CCSD(T)-corrected RPA+rSE//r2SCAN+rVV10 run on HfCl₄ on α-quartz SiO₂(0001) with 9.7 geminal silanols per nm², coverage 0.70 per nm², intact (remark: not checked against measurements) finished: Ead (negative values indicate attraction to the surface) = -1.15 eV
scalar-relativistic ωB97M-V run on single gas-phase pair of neutral N and Ar atoms, lowest electronic state found, relative to the separate atoms (remark: not checked against measurements) finished: interaction energy at a separation of 0.35 Å = 861.0 eV, interaction energy at a separation of 0.4 Å = 620.5 eV, interaction energy at a separation of 0.45 Å = 464.0 eV, interaction energy at a separation of 0.5 Å = 357.7 eV, interaction energy at a separation of 0.6 Å = 220.0 eV, interaction energy at a separation of 0.7 Å = 129.8 eV
RPBE run on Mn on the Sc sublattice at the Σ3 (112)[11̄0] symmetric tilt GB of Cu3Au-structured Al₃Sc, one solute atom per 1.64 nm² (remark: not checked against measurements; the cut leaves faces that lie above the crystal's plain ones) finished: solute-induced change in the work of separation per solute atom in the Rice-Wang model, solute staying where cleavage leaves it (negative = embrittling) = 0.05 eV
r²SCAN run on Al-terminated C2/m CuAl(001) with one adsorbed N atom per cell, cut with its top layer 0.22 Å above the next (Al) layer, termination variant 1, 146 Å² surface cell, cell with β = 125° (remark: not checked against measurements; the bare face reconstructs in this cell) finished: fraction of reflected electrons with conserved in-plane wavevector = 0.45, R_inter (fraction of electrons reflected into another band) = 0.53
ωB97X-D3(BJ) run on gaseous InH2(AsH3), name: (arsine)dihydridoindium finished: Hirshfeld charge on In = 0.12 e, Hirshfeld charge of each terminal hydrogen attached directly to the central indium = -0.16 e, Hirshfeld charge on the arsine ligand = 0.20 e, spin population (Hirshfeld) of the indium atom = 0.75, Hirshfeld spin population per terminal H on the central In = 0.08, Hirshfeld spin population on the arsine ligand = 0.09
B2GP-PLYP-D3(BJ)//ωB97X-D3(BJ) run on gaseous RhHCl⁻, triplet, anion of: chlorohydridorhodium (remark: the singlet is spin-contaminated, so the true gap is probably about twice this) finished: ΔE_elec(singlet − triplet) = 0.34 eV
transition-state theory on rev-vdW-DF2//r2SCAN+rVV10 run on a-Si₃N₄ surface bearing 4.3 NH₂ groups and 4.3 NH groups per nm², reaction N-H* + MoCl5 → N-MoCl4* + HCl at a full inhibitor layer of 1,2,4-triazole (bound by triazole + NH2* → C2H2N3* + NH3; 3.4 per nm²), 1.16 nm² cell, gas at 10 Pa (remark: not checked against measurements; its edge-sharing tetrahedra may be unusually reactive; one patch of a glass that a learned potential made; the slab has a lower form; with estimated vibrations) finished: log10(k/s⁻¹) from the adsorbed state at 400 °C = -9.2
r²SCAN run on wurtzite zinc(II) oxide [#186], interstitial C (Cᵢ) diffusion, path: the lowest for long-range travel within one plane, charge +2 (remark: a rival form or path lies close; not checked against measurements) finished: migration volume ΔVm = ∂Em/∂P = -2.4 Å^3, strain derivative of the migration barrier for biaxial strain in the (001) plane (tensile positive) = 69 meV/%, minimum strain derivative of the migration barrier over orientations, uniaxial stress along [100] (tensile strain positive) = -17 meV/%, max. dE_m/dε over orientations (uniaxial stress ∥ [100], tensile ε > 0) = 75 meV/%
r2SCAN+rVV10//rev-vdW-DF2 run on cyclo[C(CH₂CH)CH(O)CHCHCHCH](ads) on Ru(101̄1) (remark: the same calculation in rev-vdW-DF2 missed its lab check) finished: reaction energy to form it from the gases CH₄, H₂O and H₂ = 6.59 eV
r²SCAN run on ScAl [Pm-3m], H trapped at a vacancy of Sc, H next to 2 Al and 3 Sc (remark: not checked against measurements) finished: binding energy of interstitial hydrogen to the vacancy excluding ZPE (positive for attraction) = 0.11 eV, interstitial H–vacancy binding energy including zero-point energy (positive = attractive) = 0.09 eV
HSE06 ΔSCF on r2SCAN+rVV10 geometries run on amorphous HfO₂ surface at a coverage of 6.7 OH per nm², surface O atom (bonded to 4 Hf; 3.5 Å below the surface's top heavy atom) (remark: its lab check passed, but had no case like this; one small patch, and a learned potential made the glass) finished: O 1s binding energy (referenced to the vacuum level, calibrated to one measured line) = 533.94 eV, oxygen 1s core-electron binding energy shift (ΔCEBE) from the same level in the substrate = -0.41 eV
r²SCAN run on low-density a-InGaZnO₄ (4.75 g/cm³) with interstitial O, charge -1, with O bonded to Zn at 1.91 Å, In at 2.20 Å, In at 2.57 Å (remark: a learned potential made the glass; a lower form of another sort isn't counted) finished: atoms-in-molecules (AIM) charge on that oxygen atom = -0.87 e